Formula; Symmetry; System; Method; Remark; Result
the reaction 10 TiF4(g) + 12 SiHCl3(g) → TiSi2(s) + 9 TiCl4(g) + 10 SiF4(g) + 6 H2(g); -; -; RPBE//rev-vdW-DF2; this method missed its lab check, putting depositions too far uphill; "reaction energy (electronic) -7.31 eV; ΔG_rxn (200 °C, each gas at 1 bar) -7.57 eV; ΔG_rxn (300 °C, each gas at 1 bar) -7.61 eV; ΔG_rxn (400 °C, each gas at 1 bar) -7.68 eV"
outward S diffusion at ScSi(010) (Sc-terminated); -; axes c < a < b, 1.7 S atoms/nm², from its most stable site 2.15 to 4.3 Å deep to that up to 2.15 Å deep; rev-vdW-DF2; "not checked against measurements; metastable, as a structure with a displaced host atom lies over 1 eV lower; a whole plane shifted sideways, so it may depend on the slab's size; a lower route may have been missed; the saddle leads to a state with a displaced host atom; not the effective barrier, as the route passes a lower minimum that would trap the atom"; ETS − EIS without zero-point energy 1.24 eV
CaO(100) at zero adsorbate coverage; -; "top Ca atom (originally bonded to 5 O) carrying 2 tfac (the surface has 2 H on its O atoms; tfac = trifluoroacetylacetonate), 1.37 nm² cell"; r²SCAN+rVV10; -; "atomic charge of Ca from Bader analysis 1.57 e; sum of the Bader charges of the ligands -1.81 e; outward shift of the Ca atom 0.17 angstrom; shortest surface bond of the Ca atom 2.29 angstrom; number of remaining Ca–surface bonds 5"
rutile GeO2; P42/mnm; Tc on Ge's site, charge 0, spin 3/2, about D2h symmetry, nucleus: Ge with 6 O at 1.86 to 1.91 Å, 3.46 Å from the atom with the most spin, mean of 4 alike; r²SCAN on HSE06 geometries; the isotropic part lacks core polarization; "isotropic hyperfine coupling A_iso of the ⁷³Ge nucleus -2.08 MHz; b(⁷³Ge) (hyperfine tensor with A∥ = a + 2b) -0.14 MHz"
saddle point for the gas-phase WH2F4 + AlH3 → WH3F3 + AlH2F ligand-exchange reaction; -; singlet path; ωB97X-D3(BJ); -; "length of the breaking W–F bond 2.18 angstrom; Mayer bond index of the breaking W···F bond 0.34; length of the breaking Al–H bond 1.73 angstrom; Mayer bond index of the breaking Al···H bond 0.56; distance between the W and H atoms of the bond being made 2.00 angstrom; Mayer bond index for the forming W-H bond 0.30"
Ge; Fd-3m; ordered alloy with As on 1 of 16 Ge sites, neutral Ge15As cell of symmetry F-43m, in tension along [111], other stresses relaxed; DFT-r2SCAN; -; "strain perpendicular to both the pulling direction and [1-10] at 1% axial extension -0.2 %; strain perpendicular to both the pulling direction and [1-10] at 2.5% axial extension -0.5 %; strain perpendicular to both the pulling direction and [1-10] at 5% axial extension -1.0 %; strain perpendicular to both the pulling direction and [1-10] at 7.5% axial extension -1.2 %; strain perpendicular to both the pulling direction and [1-10] at 10% axial extension -1.5 %; strain perpendicular to both the pulling direction and [1-10] at 12.5% axial extension -1.7 %"
polar o-Hf0.25Zr0.75O2 with 3.12% of the cations replaced by Mg and 1.56% of the O sites left vacant as compensation; -; stress-free, one quasi-random Zr24Hf7MgO63 cell; r²SCAN+rVV10; -; "mean Bader net atomic charge on magnesium 1.77 e; mean Bader net atomic charge on zirconium 2.69 e; mean Bader net atomic charge on hafnium 2.73 e; mean Bader net atomic charge on oxygen -1.36 e"
gas-phase reaction WOCl3I + HI → WOCl2I2 + HCl; -; -; transition-state theory with Eckart tunneling on PBE0-D3(BJ)//ωB97X-D3(BJ); the same calculation in ωB97M-V missed its lab check on rates; "log₁₀ of the rate coefficient in cm³ molecule⁻¹ s⁻¹ at 100 °C in the high-pressure limit -20.0; log₁₀ of the rate coefficient in cm³ molecule⁻¹ s⁻¹ at 200 °C in the high-pressure limit -18.7; log₁₀ of the rate coefficient in cm³ molecule⁻¹ s⁻¹ at 300 °C in the high-pressure limit -17.8; log₁₀ of the rate coefficient in cm³ molecule⁻¹ s⁻¹ at 400 °C in the high-pressure limit -17.2"
β-phase Si3N4(0001) with surface densities of 6.0 nm⁻² for fluorine and 6.0 nm⁻² for NH; -; "etch step (*N)2SiF2 + Cl(g) → (*N)SiClF2 + *N• (Cl• breaking the Si-N back bond, from the Si side; once the site has reacted with 1 HF; the site also has a dative bond to *NH2), 1.50 nm² cell"; rev-vdW-DF2//r²SCAN+rVV10; "not checked against measurements; other bonds change too; without the halogen atom's spin-orbit coupling"; "reaction energy referenced to the separated reactants -0.83 eV; ΔE_rxn (separated reactants → product, most favourable site found) -0.85 eV"
amorphous indium zinc oxide with an atomic In:Zn ratio of 1:2; -; "Zn atom (bonded to 4 O; 3.69 Å from the defect) at interstitial H (charge -1; as a hydroxyl; nearest metals Zn at 2.2 Å, Zn at 2.5 Å, Zn at 2.6 Å, In at 2.8 Å and In at 2.9 Å)"; HSE06 on r²SCAN geometries; "such values missed their lab check; a learned potential made the glass; it may ionize in a larger cell; metals trap two of the electrons, and in HSE06 such forms are almost never as stable as charge +1"; ⁶⁷Zn C_Q 19.4 MHz
α-cristobalite SiO2(101) with 4.9 single silanols per nm²; -; "band of the skeletal bend at CH bonded to two C and Hf (the lower in wavenumber of 2 such; 4 modes per cell) at the reacting site after the step O-H* + HfCp2Cl2 → O-Hf(C5H5)2Cl* + HCl, 1.6 nm² cell"; rev-vdW-DF2; "such values missed their lab check in r2SCAN+rVV10; the product may have lower forms"; intensity-weighted mean harmonic frequency 606 cm-1
rutile (O2Ti); -; Mo_Ti, net spin 0 μB at charge +2 and 1 μB at charge +1; DFT-HSE06; "depends on the cell's size; such values missed their lab check"; "reorganisation energy λ for q = +2, starting at the q = +1 equilibrium geometry 1.09 eV; SHR in charge state +2, from the geometry of charge state +1 27; ħΩ (charge +2, +2/+1 configuration coordinate) 34 meV; reorganisation energy λ for q = +1, starting at the q = +2 equilibrium geometry 1.08 eV; SHR in charge state +1, from the geometry of charge state +2 32; ħΩ (charge +1, +2/+1 configuration coordinate) 28 meV"
amorphous phase of In-Ga-Zn-O with 1:1:4 cation stoichiometry; -; "Zn atom (neighbours O at 1.98, 1.98 and 1.99 Å; H at 1.59 Å; nearest metal Zn at 2.95 Å; 1.59 Å from the defect) at an O vacancy holding one H (charge -1; as H on metal; the missing O was bonded to 1 Ga and 2 Zn; nearest metals Zn at 1.4 Å, Ga at 1.8 Å, Zn at 2.0 Å, Zn at 3.4 Å and In at 3.6 Å)"; DFT-r2SCAN; "such values missed their lab check; a learned potential made the glass; it may ionize in a larger cell; metals trap two of the electrons, and in HSE06 such forms are almost never as stable as charge +1"; "⁶⁷Zn C_Q -18.3 MHz; asymmetry ηQ of the quadrupole coupling tensor 0.68"
gaseous SbH2(NEt2); -; name: (diethylamido)dihydridoantimony; ωB97M-V without VV10//ωB97X-D3(BJ); not checked against measurements; rotationally averaged electronic polarisability in the static limit 15.3 Å^3
baddeleyite-type HfO2; -; Cu_i–N_O complex, charge +2, on the O site with 3 Hf at 2.04 to 2.14 Å; DFT-r2SCAN; "such values missed their lab check, which had only other elements; the frozen core may make Hf's shifts 10 to 20% too large"; "initial-state ΔBE(Hf 4f) vs. defect-free crystal (single atom at r = 2.2 Å from defect center) 0.23 eV; initial-state ΔBE(Hf 4f) vs. defect-free crystal (single atom at r = 2.4 Å from defect center) 0.42 eV; initial-state ΔBE(Hf 4f) vs. defect-free crystal (single atom at r = 2.6 Å from defect center) 0.23 eV; initial-state ΔBE(Hf 4f) vs. defect-free crystal (single atom at r = 3.2 Å from defect center) 0.53 eV; initial-state ΔBE(Hf 4f) vs. defect-free crystal (single atom at r = 3.7 Å from defect center) 0.64 eV; initial-state ΔBE(Hf 4f) vs. defect-free crystal (single atom at r = 4.2 Å from defect center) 0.54 eV"
aqueous Y-O scission with H3PO4 as the etching species (YCl2(H2O)-OY(OH)2(H2O) cluster for Y2O3); -; 3 further explicit waters, etchant at 1 mol/L, a path on which the metal first binds the new group; ωB97M-V/C-PCM//B3LYP-D4; "this method missed its lab check; the change with temperature is unreliable; the metal has fewer neighbors than in many solids, so may react far more easily than its film; the metal may hold too few waters; ωB97M-V's barriers on metals are below measured ones; forms with a further bridge, which can be much lower, were left out"; "log10 of the per-bond transition state theory rate in s⁻¹ at 80 °C in 1 M etchant 1.5; log10 of the per-bond transition state theory rate in s⁻¹ at 160 °C in 1 M etchant 3.3"